Computed values

ZrSnS3Se [No. 156], N_Se defect, 1 in 4 by r²SCAN+D3(BJ) => calculated widest DOS gap near the Fermi level E_F 0.820 eV, calculated HOMO-LUMO gap 0.820 eV